Calculated properties

formula  symmetry  case  method  remark  result
InGaZnO4 (amorphous, low density, 5.53 g/cm³)  -  Ga atom (bonded to 4 O; 3.45 Å from the defect) at an O vacancy holding one H (charge +1; as H on metal; the missing O was bonded to 1 Ga and 2 Zn; nearest metals Ga at 1.7 Å, Zn at 1.8 Å, Zn at 2.4 Å, Zn at 3.3 Å and Zn at 3.4 Å)  r²SCAN  such values missed their lab check; a learned potential made the glass  quadrupole coupling C_Q of ⁷¹Ga 19.2 MHz; field-gradient asymmetry η 0.71
aqueous cleavage of the B-N bond of B(OH)2-NHBH2 (a cluster model of boron nitride) by HF with H3O⁺  -  3 further explicit waters, etchant at 1 mol/L, its parts already together, associative path  DLPNO-CCSD(T)/CBS//B3LYP-D4 plus ωB97M-V/SMD solvation  this method missed its lab check  Gibbs energy of the reactant complex relative to the separated reactants (25 °C) 21.7 kJ/mol; Gibbs energy of the first transition state relative to the separated reactants (B-F forms and H transfer, 25 °C) 65.3 kJ/mol; Gibbs energy of the first intermediate relative to the separated reactants (adduct, 25 °C) 42.4 kJ/mol; Gibbs energy of the second intermediate relative to the separated reactants (adduct, 25 °C) 17.1 kJ/mol; Gibbs energy of the third transition state relative to the separated reactants (H transfer, 25 °C) 51.6 kJ/mol; Gibbs energy of the third intermediate relative to the separated reactants (adduct, 25 °C) 29.0 kJ/mol
dissociation of adsorbed CH3CHC into adsorbed CH2CHC and H on Mo/N-terminated β-Mo2N(001)  -  -  harmonic transition-state theory on r2SCAN+rVV10//rev-vdW-DF2  the same calculation in rev-vdW-DF2 missed its lab check on barriers; the program warned about an electronic state  log10 of the backward rate constant in s⁻¹ (300 °C, per site at unit coverages) 4.8
adsorbed InI3 on bare Cu(111)  -  coverage 1.14 per nm², intact  rev-vdW-DF2  the same calculation in r2SCAN+rVV10 missed its lab check; partly dissociated, with a bond stretched by over 18%; counts from the monomer, though the vapour can be largely dimers; at best metastable, as a reacted form is lower in r2SCAN+rVV10  adsorption energy (negative if bound) -3.05 eV
polar o-phase (Pca21) ZrO2 containing uncompensated O vacancies at a site concentration of 3.12%  -  (111) film at 0% biaxial strain, Zr32O62 cell, single domain, axis 1 the long one and 3 along the polarization as counted from fluorite  r²SCAN  not checked against measurements  elastic constant C11 355 GPa; elastic constant C22 371 GPa; elastic constant C33 345 GPa; elastic constant C23 118 GPa; elastic constant C13 103 GPa; elastic constant C12 140 GPa
a-Si3N4 surface bearing 4.3 NH2 groups and 4.3 NH groups per nm²  -  reaction Mo(CO)6 → Mo(CO)5* + CO at a full inhibitor layer of butanal (bound by butanal → C4H8O*; 0.9 per nm²), 1.16 nm² cell, gas at 10 Pa  transition-state theory on rev-vdW-DF2//r2SCAN+rVV10  not checked against measurements; its edge-sharing tetrahedra may be unusually reactive; one patch of a glass that a learned potential made; the slab has a lower form; with estimated vibrations  Arrhenius activation energy of the reaction from the adsorbed state (250 °C) 1.11 eV; log10 of the rate constant of the reaction from the adsorbed state in s⁻¹ (250 °C) 1.5; log10 of the reverse rate constant in s⁻¹ (250 °C) 6.4; log10 of the reaction probability per collision (250 °C) -11.6
Re segregant at the Σ3 (112)[1-10] STGB in bcc W  -  one solute atom per 0.74 nm²  RPBE  the same calculation in r2SCAN missed its lab check  segregation energy from a substitutional site in bulk W (negative if bound) (most stable site) -0.25 eV
OH_ads → H_ads + O_ads on RhAl(110), Al/Rh-terminated  -  -  optB88-vdW//rev-vdW-DF2  not checked against measurements  reaction energy (each species adsorbed separately) -0.40 eV
tungstenite (tungsten disulfide)  P63/mmc, No. 194  Ir-for-W substitution, in the growth that favours it most, with chemical potentials relative to the elements of -0.39 eV for Ir and -1.54 eV for W  r2SCAN+rVV10 with HSE06 band edges  not checked against measurements  formation energy with Fermi level at valence band top (charge +1) 2.71 eV; formation energy with Fermi level at valence band top (charge 0) 3.08 eV; formation energy with Fermi level at valence band top (charge -1) 3.90 eV; formation energy with Fermi level in mid gap 3.08 eV
Si4O5N2 glass  -  one NH3 molecule, at one cell's lowest site, centred 2.41 Å from the nearest atom of the undisturbed glass, closest contact H to O 1.53 Å  r2SCAN on r2SCAN+rVV10 geometries  not checked against measurements; a learned potential made the glass; bonds of the glass change  solution energy (from the free gas, negative if bound) -0.93 eV
Mo(110) with one threefold-site O atom per two top-layer Mo atoms (2×1 periodicity)  -  Hf atom (bonded to 4 F, and to 2 O of the surface) of intact adsorbed HfF4, coverage 0.89 per nm²  PBEsol ΔSCF on r2SCAN+rVV10 geometries  not checked against measurements; less sure for a transition metal in a compound  core-level Hf 4f7/2 binding-energy shift (relative to Hf bonded to 4 F in gaseous HfF4, after adding the adsorbate-free surface's work function) -2.99 eV
single Mo adatom on monolayer MoS2 under 1.5% of biaxial tension  -  -  HSE06+D3(BJ)//r2SCAN+rVV10  the same calculation in r2SCAN+rVV10 missed its lab check on metal adatoms; the adatom is metastable, as it's lower once it enters or rearranges the surface  adsorption energy from the free atom (negative if bound) -1.656 eV
clean anatase-TiO2(101) slab  -  surface O atom (bonded to 2 Ti, and to Mo of the adsorbate; 0.2 Å above the adsorbate-free surface's top heavy atom) beside the adsorbed product of the step MoO2Cl2 → MoO2Cl* + Cl*, coverage 0.86 per nm²  r2SCAN ΔSCF on r2SCAN+rVV10 geometries  its lab check passed, but had no case like this; the product may have lower forms  core-level O 1s binding energy (from the vacuum level of the adsorbate-free surface, calibrated to one measured line) 536.70 eV; core-level O 1s binding-energy shift (relative to the substrate's own line) 1.11 eV; initial-state part of the O 1s shift (relative to the substrate's own line) 0.83 eV; final-state (screening) part of the O 1s shift (relative to the substrate's own line) 0.28 eV
borosilicate glass with four B to 15 Si (modelled as Si30B8O72)  -  reaction Si-O + H2O → Si-OH + H-O of one molecule with one Si-O bond, at one 1.63 Å bond picked as typical, with the attacked Si bonded to 4 O, and the leaving O to 2 Si at an angle of 124° to the bond  r2SCAN+rVV10  the glass is a bond-switching model  zero-point correction to the energy of the molecule beside the bond before it reacts (relative to the free gas and the empty glass) 0.08 eV; zero-point correction to the reaction energy (from the free gas and the empty glass) 0.08 eV
aqueous equilibrium [Cu(HO2)2(H2O)3] + HO2⁻ ⇌ [Cu(HO2)3(H2O)]⁻ + 2 H2O  -  ligand, in any protonation state: peroxide  PBE0-D3(BJ)/SMD//B3LYP-D4 with no outer waters  the same calculation in ωB97M-V/SMD missed its lab check; the method's mean absolute error on like measurements is 8.8 log units  log10 of the binding constant at 25 °C 10.5
an O vacancy with added NH near the interface of amorphous SiO2 on amorphous InGaZnO4 (model 2)  -  6.6 Å into the amorphous InGaZnO4 from interface 1  r²SCAN  one site in one model; a nearby site is lower; a lower state of another sort isn't counted; a lower structure may be missing; the passivant doesn't stay bonded at the defect; not checked against measurements  binding energy (positive if bound) relative to a free NH radical (Fermi level at the VBM of amorphous InGaZnO4) 3.08 eV; binding energy (positive if bound) relative to a free NH radical (Fermi level at mid-gap of amorphous InGaZnO4) 4.49 eV